gas-phase dissociative electron attachment e⁻ + iBu → C3H6 + CH3⁻, parent molecule: isobutyl radical / ωB97M-V//ωB97X-D3(BJ) (remark: not checked against measurements) / thermochemical threshold energy at 0 K 0.87 eV
the gas-phase dissociative ionization e⁻ + Mo(NtBu)(NMe2)2 → Mo(NMe2)2⁺ + NtBu + 2 e⁻ / B2GP-PLYP-D3(BJ)//ωB97X-D3(BJ) (remark: not checked against measurements; a ground state's spin is unsure) / thermochemical threshold energy at 0 K 10.87 eV
the gas-phase ion-pair formation e⁻ + BH2(OiPr) → BH(OiPr)⁺ + H⁻ + e⁻ / B2GP-PLYP-D3(BJ)//ωB97X-D3(BJ) (remark: not checked against measurements) / thermochemical threshold energy at 0 K 9.75 eV
the gas-phase dissociative electron attachment e⁻ + SiH3(tBu) → SiH2(tBu) + H⁻ / B2GP-PLYP-D3(BJ)//ωB97X-D3(BJ) (remark: not checked against measurements) / thermochemical threshold energy at 0 K 3.34 eV
gas-phase dissociative ionization e⁻ + SiMe2(nBu) → SiMe2 + nBu⁺ (rearranged) + 2 e⁻ / ωB97M-V//ωB97X-D3(BJ) (remark: not checked against measurements) / thermochemical threshold energy at 0 K 9.37 eV
the gas-phase dissociative electron attachment e⁻ + Hf(OMe) → Hf + OCH3⁻ / CCSD(T)//ωB97X-D3(BJ) (remark: not checked against measurements; an atom's spin-orbit lowering may be too small) / thermochemical threshold energy at 0 K 3.79 eV
the gas-phase dissociative electron attachment e⁻ + Sn(OH)(acac) → Sn(acac)⁻ + OH, acac: acetylacetonato / B2GP-PLYP-D3(BJ)//ωB97X-D3(BJ) (remark: not checked against measurements; a ground state's spin is unsure) / thermochemical threshold energy at 0 K 3.69 eV
gas-phase dissociative electron attachment e⁻ + ZnMe(iBu) → ZnMe + iBu⁻ / B2GP-PLYP-D3(BJ)//ωB97X-D3(BJ) (remark: not checked against measurements) / thermochemical threshold energy at 0 K 2.95 eV